DFT results

r2SCAN run on Y4ZnGa3 (space group Pmm2, No. 25) finished: lattice constant a = 4.094 Å, lattice constant b = 4.278 Å, lattice constant c = 10.93 Å
r2SCAN run on B2NP (space group P-4m2), C substituting for N, 1 in 16 finished: lattice constant a = 2.896 Å, lattice constant c = 8.220 Å, mean distance from the doped site to its 4 nearest neighbours = 1.666 Å, change in volume per atom = 0.093 %
PBEsol run on Co4NiVS8 (space group R3m, No. 160) finished: lattice constant a = 6.696 Å, lattice constant c = 15.34 Å
PBEsol run on NiAl2O4 (space group I41/amd, No. 141), beryllium replacing aluminum, 1 in 8 finished: lattice constant a = 5.670 Å, lattice constant c = 7.997 Å, mean distance from the doped site to its 6 nearest neighbours = 1.879 Å, change in volume per atom = -2.123 %
r2SCAN run on ScNi5Ga7 (space group C2, No. 5) finished: lattice constant a = 9.846 Å, lattice constant b = 8.252 Å, lattice constant c = 4.988 Å
r2SCAN run on IrRh2Zn (space group I-4m2) finished: lattice constant a = 3.811 Å, lattice constant c = 7.554 Å
r2SCAN+D3(BJ) run on Hf3ZrS6Se2 (space group P3m1, No. 156) finished: lattice constant a = 3.669 Å, lattice constant c = 23.81 Å
r2SCAN run on MgZn3O4 (space group C2/m, No. 12), nickel replacing zinc (site 2 of 2), 8.33% Ni finished: lattice constant a = 10.99 Å, lattice constant b = 6.548 Å, lattice constant c = 5.493 Å, mean distance from the doped site to its 4 nearest neighbours = 1.972 Å, change in volume per atom = -0.291 %